r²SCAN predicts that the Mn_Nb defect in orthorhombic Ge2 Nb1 Si4 W2 (Fmm2, no. 42) (substituted fraction x = 1/4) has a density of states within about 0.4 eV of the Fermi level of 0.214 states/eV per atom.
LAK predicts that the Sn_Ti defect in Ti2AlC MAX phase (substituted fraction x = 1/16) has a density of states within about 0.4 eV of the Fermi level of 0.337 states/eV per atom.
TM predicts that a neutral Zr vacancy (site 2 of 5) in HfZr5NbN7 (R3m) (42-atom cell) has a density of states within about 0.4 eV of the Fermi level of 0.308 states/eV per atom.
WC gives the Pd_Cu defect in tetragonal Cu4 Nb5 Si4 (I4/m, no. 87) (substituted fraction x = 1/12) a density of states within about 0.4 eV of the Fermi level of 0.364 states/eV per atom.
r²SCAN predicts that the Al_Pt defect (next to 3 Pt and 3 Te) in mitrofanovite Pt3Te4 (substituted fraction x = 1/12) has a density of states within about 0.4 eV of the Fermi level of 0.354 states/eV per atom.
r²SCAN gives the Hf_Ta defect in orthorhombic Pd2 Ta1 (Immm, no. 71) (substituted fraction x = 1/9) a density of states within about 0.4 eV of the Fermi level of 0.554 states/eV per atom.
r2SCAN+D3(BJ) predicts that the Mg_Sr^0 defect (next to 12 Ag, 3 Mg and 1 Sr) in monoclinic Ag8 Mg1 Sr3 (Cm, no. 8) (cell size N_atoms = 36) has a density of states within about 0.4 eV of the Fermi level of 0.449 states/eV per atom.
r²SCAN gives the O_N defect in hexagonal hafnium nitride (P63/mmc, no. 194) (substituted fraction x = 1/24) a density of states within about 0.4 eV of the Fermi level of 0.241 states/eV per atom.